Simulation summary

We ran r2SCAN on chalcopyrite copper aluminum ditelluride and found that its Frohlich mass (hole) is 0.50 m_e and its Frohlich mass (electron) is 0.17 m_e.